Simulation summary

With HSE12, we obtain for Hg2Cd3Se4Te (Imm2) (+2% biaxial strain in the (100) plane) a theoretical minimum direct energy gap of 0.762 eV. Calculations on AgYIn2I6 (R3, #146) with SevenNet-l3i5 (machine-learned potential) yield a B_0 of 6 GPa. Calculations on ordered Cd0.25Zn0.75Se0.5Te0.5 (Pmm2, #25) with optB88-vdW yield a m_e* of 0.06 m₀. With DFT-PBEsol, we obtain for MnZrO3 (R3c) (+0.75% biaxial strain in the (0001) plane) a maximum atom-resolved spin moment of 4.299 μB, an elastic strain energy of 1.031 meV/atom and a mean in-plane stress σ_∥ (positive = tensile) of 2.053 GPa. Calculations on Ba2CdBr6 (P-31m) with rev-vdW-DF2 yield a formation enthalpy of -1.93 eV per atom. Calculations on CrNi6Al (P4/mmm, #123) (same cell size and shape as CrNi6Sn) with DFT-r2SCAN yield a net magnetization of 0.42 μB/atom. With DFT-HSE06, we obtain for V6MnCo (Amm2, #38) a theoretical VBM–CBM gap of 0.00 eV. With PET-OMat-S (machine-learned potential), we obtain for CrRh2S4 (Fd-3m, #227) (remark: without LO-TO splitting) a highest phonon wavenumber at q = 0 (without LO–TO splitting) of 362 1/cm.